Q: What does LAK give for a neutral Ga antisite on the Se site (3-fold site) in GaTa4Se8 (F-43m, No. 216) (26-atom cell, chemical potentials of the pure elements) (remark: doubtful: it includes the strain energy of another functional's geometry)?
A: The formation energy is 2.7 eV.

Task: estimate the rVV10 result for a neutral Mo interstitial in WMoS4 (P-6m2) (24-atom cell, from the pure elements) (remark: doubtful: it includes the strain energy of another functional's geometry).
Answer: formation energy 3.1 eV

Task: estimate the PW91 result for a neutral C interstitial in ScTaC2 (R-3m) (28-atom cell, from the pure elements) (remark: doubtful: it includes the strain energy of another functional's geometry).
Answer: formation energy 3.6 eV

Q: What does LDA give for a neutral O vacancy (3-fold site) in InFeO3 (P63/mmc) (30-atom cell, from the pure elements)?
A: The formation energy is 3.3 eV.

Task: estimate the PBE result for a neutral missing Nb atom (site 1 of 2) in ZrNb3C4 (R-3m, No. 166) (32-atom cell, chemical potentials of the pure elements) (remark: doubtful: it includes the strain energy of another functional's geometry).
Answer: formation energy 5.7 eV

Q: What does PBE give for a neutral missing Ag atom (site 2 of 3) in Ag3Cu3Sn2 (Pm, No. 6) (32-atom cell, chemical potentials of the pure elements) (remark: doubtful: it includes the strain energy of another functional's geometry)?
A: The formation energy is -0.1 eV.

Task: estimate the PBE result for a neutral Mn-on-Al antisite in MnCuAl4 (I422) (24-atom cell, from the pure elements).
Answer: formation energy 0.9 eV

Task: estimate the PBEsol result for a neutral missing Re atom in ReSTe (I-4m2, No. 119) (24-atom cell, chemical potentials of the pure elements) (remark: doubtful: it includes the strain energy of another functional's geometry).
Answer: formation energy 2.4 eV

Q: What does r2SCAN give for neutral interstitial O in TiVO3 (R3c, No. 161) (40-atom cell, chemical potentials of the pure elements) (remark: not the ground state)?
A: The formation energy is -1.0 eV.

Task: estimate the PBE result for a neutral missing N atom (site 2 of 2) in beta-Si3N4 (Si-rich environment, 28 atoms per supercell).
Answer: formation energy 3.4 eV

Task: estimate the PBEsol result for a neutral In vacancy (site 2 of 2) in a sheet of InGaTe2 (36-atom cell, from the pure elements) (remark: doubtful: it includes the strain energy of another functional's geometry).
Answer: formation energy 2.5 eV

Task: estimate the PET-OMat-S+D3(BJ) (machine-learned potential) result for a neutral Mg antisite on the Ca site (6-fold site) in Ca2Mg4AsBi3 (P3m1, No. 156) (30-atom cell, chemical potentials of the pure elements).
Answer: formation energy 1.9 eV

Task: estimate the PET-MAD-S 1.6 (machine-learned potential) result for a neutral Te vacancy in Cs3TeF (Pm-3m) (35-atom cell, from the pure elements).
Answer: formation energy 4.2 eV

Task: estimate the PET-OMat-S (machine-learned potential) result for a neutral N vacancy (site 1 of 3) in NbMo3CN3 (P3m1) (32-atom cell, from the pure elements).
Answer: formation energy 1.5 eV

Q: What does LDA give for a neutral S antisite on the Pb site in ordered PbS0.5Se0.5 (R-3m, No. 166) (28-atom cell, chemical potentials of the pure elements) (remark: doubtful: it includes the strain energy of another functional's geometry)?
A: The formation energy is 2.3 eV.

Task: estimate the PBE result for a neutral missing Al atom (site 4 of 4) in WPt6Al6 (Cm, No. 8) (26-atom cell, chemical potentials of the pure elements) (remark: doubtful: it includes the strain energy of another functional's geometry).
Answer: formation energy 2.2 eV

Q: What does MACE-MPA-0 (machine-learned potential) give for a neutral In-on-Sb antisite (next to 4 In) in In2GaSb3 (P3m1) (24-atom cell, from the pure elements)?
A: The formation energy is 0.9 eV.

Task: estimate the SevenNet-l3i5+D3(BJ) (machine-learned potential) result for neutral C in an interstitial position in MoSi2-type FeAl2 (I4/mmm, No. 139) (27-atom cell, chemical potentials of the pure elements).
Answer: formation energy 1.9 eV

Q: What does PET-OMat-S+D3(BJ) (machine-learned potential) give for neutral H in an interstitial position in ordered MoSe1.5Te0.5 (P3m1, No. 156) (24-atom cell, chemical potentials of the pure elements)?
A: The formation energy is 0.4 eV.

Q: What does r2SCAN give for a neutral Fe vacancy in Fe4Co3Pd (Im-3m) (32-atom cell, from the pure elements) (remark: doubtful: it includes the strain energy of another functional's geometry)?
A: The formation energy is 1.2 eV.

Task: estimate the revPBE result for a neutral Ti vacancy in Be4TiV (F-43m) (24-atom cell, from the pure elements) (remark: doubtful: it includes the strain energy of another functional's geometry).
Answer: formation energy 3.2 eV

Task: estimate the r2SCAN result for a neutral missing C atom in TiNb3C2N2 (P-6m2, No. 187) (32-atom cell, chemical potentials of the pure elements).
Answer: formation energy 1.1 eV

Q: What does PBEsol give for neutral H in an interstitial position in PdAu (R-3m, No. 166) (Au-rich environment, 32 atoms per supercell)?
A: The formation energy is -0.3 eV.

Q: What does PET-MAD-S 1.6 (machine-learned potential) give for a neutral missing Au atom in AuSn2 (Fm-3m, No. 225) (Sn-rich environment, 24 atoms per supercell)?
A: The formation energy is 0.7 eV.

Task: estimate the PW91 result for a neutral missing S atom (next to 2 Sn and 1 Ti) in HfTiSn2S8 (C2/m, No. 12) (24-atom cell, chemical potentials of the pure elements) (remark: doubtful: it includes the strain energy of another functional's geometry).
Answer: formation energy 0.9 eV

Task: estimate the PBEsol result for a neutral As antisite on the In site (next to 4 As) in In2Ga2PAs3 (R3m, No. 160) (32-atom cell, chemical potentials of the pure elements).
Answer: formation energy 1.5 eV

Task: estimate the PBE result for a neutral Sn antisite on the Si site in Sn2GeSiO8 (P2/m, No. 10) (48-atom cell, chemical potentials of the pure elements) (remark: doubtful: it includes the strain energy of another functional's geometry).
Answer: formation energy 3.6 eV

Task: estimate the PET-OMat-S (machine-learned potential) result for a neutral missing Nb atom (site 2 of 3) in TiNb3Al2C2 (P3m1, No. 156) (32-atom cell, chemical potentials of the pure elements).
Answer: formation energy 4.4 eV

Task: estimate the PET-OMat-S (machine-learned potential) result for neutral H in an interstitial position in ScAl2GaO6 (R3, No. 146) (40-atom cell, chemical potentials of the pure elements).
Answer: formation energy 1.4 eV

Q: What does PET-OMat-S (machine-learned potential) give for a neutral missing Na atom (site 1 of 4) in Na6AsPSe8 (P-4, No. 81) (32-atom cell, chemical potentials of the pure elements)?
A: The formation energy is 2.4 eV.

Q: What does PBE give for a neutral missing As atom in In3Sb2As (P2_1, No. 4) (24-atom cell, chemical potentials of the pure elements)?
A: The formation energy is 2.1 eV.

Task: estimate the rVV10 result for a neutral missing Te atom (next to 6 Sb) in GeSb2SeTe3 (R3m, No. 160) (-1.5% biaxial strain in the (0001) plane of the ordered structure, 28-atom supercell, referenced to the pure elements).
Answer: formation energy 1.4 eV